1. dried amorphous SiO2, with strained, exposed Si and 1.4 free OH per nm², reaction MoCl5 → MoCl4* + Cl* at a full inhibitor layer of butanethiol (bound by BuSH → C4H9S* + H*; 0.7 per nm²), 1.45 nm² cell: r2SCAN+rVV10 (remark: not checked against measurements; one patch of a glass that a learned potential made; the slab has a lower form) transition-state energy (relative to the separated reactants) 0.00 eV, activation barrier (from the adsorbed state) 0.95 eV, reaction energy (from the separated reactants to the adsorbed products) -1.32 eV